{"compound": "SrMg2P2", "space_group": "P-3m1", "method": "G0W0 from r²SCAN, with spin-orbit coupling where it matters, at 300 K", "m*_DOS (holes, G0W0) [m_e]": 1.39}
{"compound": "Sn5S6", "space_group": "C2/m", "method": "r²SCAN+rVV10", "bulk modulus K [GPa]": 45}
{"compound": "BiSc3S6", "space_group": "P21/m", "method": "phonons at Γ and the response to a field (r²SCAN)", "static permittivity entered in the AMSET transport calculation": 43.8, "effective phonon energy for polar optical scattering [meV]": 29}
{"compound": "Ca3In2O6", "space_group": "Pbam", "method": "HSE06", "calculated minimum vertical gap between the valence and conduction bands [eV]": 3.33}
{"compound": "SrPdTeO6", "space_group": "P312", "method": "AMSET without the carriers' screening of phonons (r²SCAN's bands fitted to HSE06's, with spin-orbit coupling)", "fraction of electron scattering due to polar phonons in the pure crystal at 600 K [%]": 94, "best-to-worst-axis S²σ ratio at 600 K from AMSET, at the electron concentration that maximizes the best-axis S²σ": 4.5, "AMSET-calculated best-axis power factor (PF) at 600 K, maximized over electron concentration [μW/(cm K²)]": 3.4, "electrical conductivity σ calculated with AMSET for 10¹⁹ cm⁻³ electron doping at 600 K [S/cm]": 1, "AMSET carrier mobility at an n-type doping level of 10¹⁹ cm⁻³ and T = 600 K [cm² V⁻¹ s⁻¹]": 1}
{"compound": "ordered MgSe0.2S0.8", "space_group": "C2/m", "method": "r²SCAN", "volume per atom [A^3/atom]": 18.2}
{"compound": "ZrNbO4", "space_group": "C2/m", "method": "r²SCAN", "bulk modulus K [GPa]": 182}
{"compound": "Y3U2Ru4", "space_group": "I4/mmm", "system": "(109) face", "method": "r²SCAN", "specific surface energy [J/m²]": 1.54}
{"compound": "Gd3Y13O24", "space_group": "P1", "method": "r²SCAN", "remark": "the magnetic order is undecided", "largest site-resolved magnetic moment [Bohr magnetons]": 6.85, "magnetization [T]": 0.14, "lowest energy among non-FM spin configurations, referenced to FM [meV per magnetic atom]": -2}
{"compound": "Ti3SiO", "space_group": "Cmcm", "method": "r²SCAN", "magnetic moment [μB/atom]": 0.00}
{"compound": "ordered Ag2Te0.5S2.5", "space_group": "P-1", "method": "r²SCAN+rVV10", "ΔEf [eV atom⁻¹]": -0.03}
{"compound": "Cu2SiTe2Se", "space_group": "Cc", "method": "r²SCAN+rVV10", "magnetic moment [μB/atom]": 0.00}
{"compound": "InSnTe", "space_group": "R-3m", "system": "temperature: 300", "method": "Boltzmann equation in the hybrid HSE06+D3", "average κL at 300 K (HSE06, BTE) [W/mK]": 4.81, "min. principal κL (300 K, BTE, HSE06) [W/mK]": 1.74, "lattice thermal conductivity anisotropy ratio κ_max/κ_min at 300 K (BTE, HSE06)": 3.64, "HSE06 mean relative line width of the phonon modes at 300 K from the Peierls-Boltzmann equation [%]": 1.16, "relative weight of the Wigner coherence term in κ_lat at 300 K (BTE with the HSE06 hybrid functional) [%]": 0.77}
{"compound": "YRh3In2", "space_group": "P-3m1", "method": "r²SCAN", "magnetic moment [μB/atom]": 0.00}
{"compound": "ScGaO3", "space_group": "C2/m", "method": "DD-r²SCANH with spin-orbit coupling", "excess of the smallest direct bandgap over the fundamental bandgap at the DD-r2SCANH level [eV]": 0.00}
{"compound": "MgHgCd2Se4", "space_group": "I-42m", "method": "r²SCAN", "bulk modulus K [GPa]": 50}